DFT results

When Ti6Al2O (P-3m1) is calculated with vdW-DF-cx, the lowest optical-branch frequency at the BZ center (negative for an imaginary mode) is 86.04 cm-1.
We ran MACE-MPA-0 (machine-learned potential) on MgLa3O (Pm-3m, cubic) and found that its lowest optical-branch frequency at the BZ center (negative for an imaginary mode) is 47.58 cm-1.